DFT results

When CuIr2Sn2 (C2/m) is calculated with SevenNet-l3i5 (machine-learned potential), the highest zone-centre vibration of the computed cell is 188.5 cm⁻¹.

When MgCd2Hg2O5 (P1) is calculated with MACE-MPA-0 (machine-learned potential), the volume is 16.5 Å³/atom.

When K2PbBi2 (Ibam) is calculated with HISS, the volume is 44.2 Å³/atom.

When Co3PtN (Pm-3m) is calculated with MACE-MPA-0 (machine-learned potential), the bulk modulus is 243 GPa.

We ran rVV10 on HfPt3S3Se5 (Pm) and found that its lowest optical phonon at the zone centre (negative if imaginary) is 23.17 cm⁻¹.

When CoPd (Fm-3m) is measured, the saturation moment per atom is 1.16 μB (extrapolated to 0 K and infinite field, magnetic induction). When CoPd (P4/mmm) is calculated with OFR2, the net moment is 1.13 μB/atom.

When unstrained GaAs (F-43m) is measured, the hole mobility is 400 cm²/(V s) (low field). When unstrained GaAs (zinc blende, F-43m) is measured, the electron mobility is 0.85 m²/(V s) (298 K). We ran PBEsol on HSE06 bands + spin-orbit coupling on ZB GaAs (+1.2% uniaxial deformation along [111]) and found that its electron mobility at 300 K (mean over directions) is 9801 cm²/(V s), its electron mobility at 300 K (along the stress) is 9881 cm²/(V s), its electron mobility at 300 K (across the stress, on average) is 9762 cm²/(V s), its hole mobility at 300 K (mean over directions) is 546.5 cm²/(V s), its hole mobility at 300 K (along the stress) is 233.1 cm²/(V s) and its hole mobility at 300 K (across the stress, on average) is 703.2 cm²/(V s).

When AgPd3AuSn (P1) is calculated with PET-OMat-S (machine-learned potential), the volume is 17.0 Å³/atom.

We ran PBEsol on La3AsP (C2/m) and found that its volume is 31.6 Å³/atom.

We ran vdW-DF2 on CdHgSe2 (R3m) and found that its lowest optical phonon at the zone centre (negative if imaginary) is 15.63 cm⁻¹.

When TiTaRu2 (Cmcm) is calculated with PBEsol, the bulk modulus is 253 GPa.

We ran HSE06 on Ag2PbGeCl6 (R3) and found that its lowest optical phonon at the zone centre (negative if imaginary) is 21.56 cm⁻¹.